Compound; Space group; Method; Result
W2GeP; P4mm, No. 99; GGA-PBEsol; cell volume per atom 14 A^3/atom
SnGe3SeS2Te; Pm; r2SCAN+rVV10; "average nearest-neighbor distance around Se (CN = 3) 2.572 angstrom; average nearest-neighbor distance around S (CN = 3) 2.494 angstrom"